* ordered Ba0.5Sr0.5Mg2 (Imm2), at the lattice parameters of BaSrAl4: HISS N(E) within ~0.2 eV of EF 0.587 states/eV per atom
* PtAu (R-3m): HISS N(E) within ~0.2 eV of EF 0.354 states/eV per atom, avg. Fermi velocity vF 9.985 10⁵ m/s
* Y2BiO2 (I4/mmm), ε = +4.5% along [100], all other strain components zero: GGA-PBEsol N(E) within ~0.2 eV of EF 0.130 states/eV per atom, uniaxial stress (tension positive) 5.562 GPa
* ordered Si0.5Ge0.125Sn0.375 (Cmm2): TPSS N(E) within ~0.2 eV of EF 0.029 states/eV per atom
* TaTi2SiC4 (P3m1): GGA-PBEsol N(E) within ~0.2 eV of EF 0.347 states/eV per atom, polycrystalline shear modulus in the Voigt-Reuss-Hill approximation 65.95 GPa, polycrystalline Young's modulus (Hill) 177.1 GPa, elastic stiffness c11 300.1 GPa, elastic stiffness c12 140.8 GPa, elastic stiffness c13 145.1 GPa
* HgSnSe (Cmme): r²SCAN N(E) within ~0.2 eV of EF 0.119 states/eV per atom
* B4N2PAs (P3m1), at 3 GPa: GGA-PBEsol N(E) within ~0.2 eV of EF 0.087 states/eV per atom
* ordered ZnGa0.5Al0.5 (C2/m): HSE N(E) within ~0.2 eV of EF 0.281 states/eV per atom, avg. Fermi velocity vF 14.58 10⁵ m/s
* Hf2V3Pt (R-3m): revTPSS N(E) within ~0.2 eV of EF 0.826 states/eV per atom
* Zn3Cu (P6_3/mmc): WC N(E) within ~0.2 eV of EF 0.239 states/eV per atom
* Ta2InC (R3m): r²SCAN+rVV10 N(E) within ~0.2 eV of EF 0.377 states/eV per atom, avg. Fermi velocity vF 5.265 10⁵ m/s
* Ge2In2Te5 (P-3m1): r²SCAN+rVV10 N(E) within ~0.2 eV of EF 0.223 states/eV per atom